DFT results

At the BEEF-vdW level, a (110) film of WCu4Al3 (about 8 Å thick) shows a work function φ of 4.6 eV.

According to DFT-LDA, the (001) B1 cadmium oxide surface (7.1 Å film) (remark: doubtful) has a work function φ of 5.2 eV.

At the r²SCAN+D4 level, the (10-11) surface of Ag2Cu2In (R-3m) (10.0 Å film) shows a work function φ of 4.0 eV.

At the DFT (PBEsol) level, a (100) film of Ba-Sr-Pt compound Ba₃Sr₂Pt (about 9 Å thick (on the ordered crystal's own axes), with La for the outermost Ba) shows a work function φ of 2.8 eV.

At the DFT (r2SCAN) level, a (100) film of SrIrNiSb2 (about 11 Å thick (on the ordered crystal's own axes), with Rh for the outermost Ir) shows a work function φ of 4.0 eV.

According to vdW-DF-cx, a (110) film of Zr-Ag compound ZrAg₄ (about 14 Å thick ({210} on the underlying cubic axes), with Au for the outermost Ag) has a work function φ of 4.7 eV.

According to DFT (PBEsol), a (001) slab of iron aluminum germanide FeAlGe (P4/nmm, No. 129) (5.5 Å film) has a work function φ of 4.2 eV.

At the DFT-LDA level, a (100) slab of Ba-Ag-Ga compound BaAgGa₃ (I4mm, No. 107) (4.5 Å film) shows a work function φ of 3.3 eV.

At the DFT (r2SCAN) level, a (11-20) slab of Ag-Cu-Al compound Ag₃Cu₂Al₃ (R3m, No. 160) (4.2 Å film) shows a work function φ of 4.3 eV.

At the AM05 level, the (110) surface of cubic Rb3Bi (Fm-3m) (9.5 Å film) (remark: doubtful) shows a work function φ of 1.7 eV.

According to DFT (PBEsol), a (101) film of CoIn2 (about 8 Å thick, with Ni for the outermost Co) has a work function φ of 4.5 eV.

At the DFT (r2SCAN) level, a (100) slab of Cu-Al compound Cu₃Al₅ (C2/m, No. 12) (13.9 Å film) shows a work function φ of 4.5 eV.

At the BEEF-vdW level, a (110) slab of Rh-Co-Al compound RhCo₂Al₃ (P4/mmm, No. 123) (8.2 Å film) (remark: doubtful) shows a work function φ of 5.0 eV.

According to hybrid DFT (HSE06), a (100) slab of tantalum cobalt silicide Ta₂CoSi₂ (C2/m, No. 12) (12.6 Å film) has a work function φ of 4.3 eV.

According to vdW-DF3-opt1, the (010) surface of Sc6Au5Ga (Cmmm) (21.4 Å film) has a work function φ of 3.9 eV.

According to DFT (PBEsol), the (001) surface of Pd2B (Pnnm) (6.2 Å film) has a work function φ of 5.0 eV.